Simulation summary

We ran r2SCAN on PtCrO4 [I41md] and found that its Curie temperature (Tc) is 316 K, its MFA critical temperature T$_{c}$ is 431 K, its Curie-Weiss temperature θ$_{CW}$ is 431 K and its magnon band width is 185 meV. We ran r2SCAN on CrAmS$_{3}$ [Pnma] and found that its net spin moment is 1.80 μ_B/atom. When Cs$_{3}$Mg$_{2}$Br$_{5}$Cl$_{2}$ [I4/mmm] is calculated with r²SCAN+rVV10, the magnitude of the Cl quadrupole coupling constant is 9.75 MHz and the highest nuclear quadrupole resonance frequency of chlorine is 4.87 MHz. We ran r2SCAN on Cu$_{15}$Nb$_{2}$V$_{3}$S$_{20}$ [P$\bar{4}$2m] and found that its electron effective mass in the ab plane is 2.1 mₑ. We ran r2SCAN on Nb$_{4}$Ru$_{5}$Al [P4/mmm] and found that its average interband ε₂ between 800 and 2500 nm is 40. We ran HSE06 on BaMgSiO$_{4}$ [P6$_{3}$] and found that its computed E$_{gap}$ is 5.90 eV. When SrCm$_{2}$O$_{4}$ [Cmcm] is calculated with r2SCAN, the electric field gradient V$_{zz}$ at Sr is 6.74 ×10²¹ V/m², the (V$_{xx}$ − V$_{yy}$)/V$_{zz}$ at the Sr site is 0.54, the magnitude of the Sr quadrupole coupling constant is 49.7 MHz and the highest nuclear quadrupole resonance frequency of strontium is 8.08 MHz. We ran r2SCAN on LaLuO3 [Pnma] and found that its electron effective mass for density of states calculations is 3.3 mₑ, its N$_{c}$ at 300 K is 1.5e+20 cm⁻³, its spacing of the two lowest CBs is 0.12 eV, its effective mass of holes is 2.0 mₑ, its hole DOS mass m$_{dh}$ is 3.0 mₑ and its N$_{V}$ (300 K) is 1.3e+20 cm⁻³. We ran r2SCAN on BiO$_{2}$ [P4$_{2}$/mnm] and found that its bismuth 6s occupation number per atom is 1.5, its centre of gravity of the occupied Bi 6s states with respect to the Fermi energy is -9.16 eV, its bismuth 6p occupation number per atom is 1.2, its centre of gravity of the occupied Bi 6p states with respect to the Fermi energy is -4.89 eV, its oxygen 2p occupation number per atom is 4.9 and its centre of gravity of the occupied O 2p states with respect to the Fermi energy is -3.41 eV. We ran r2SCAN on Mn$_{3}$Co$_{2}$ [R$\bar{3}$m] and found that its d$_{NN}$(Mn–Co) is 2.47 Å. We ran r²SCAN+rVV10 on Tl2SeBr2Cl4 [I4/m] and found that its electric field gradient V$_{zz}$ at Tl is 2.24 ×10²¹ V/m², its (V$_{xx}$ − V$_{yy}$)/V$_{zz}$ at the Tl site is 0.00, its electric field gradient V$_{zz}$ at Se is -7.22 ×10²¹ V/m², its (V$_{xx}$ − V$_{yy}$)/V$_{zz}$ at the Se site is 0.00, its electric field gradient V$_{zz}$ at Br is 42.5 ×10²¹ V/m² and its (V$_{xx}$ − V$_{yy}$)/V$_{zz}$ at the Br site is 0.00. We ran r2SCAN on ScCuAu$_{4}$Al$_{2}$ [R$\bar{3}$m] and found that its mean net atomic charge of Sc from Bader analysis is 1.67 e, its mean net atomic charge of Cu from Bader analysis is 0.33 e, its mean net atomic charge of Au from Bader analysis is -1.38 e and its mean net atomic charge of Al from Bader analysis is 1.76 e.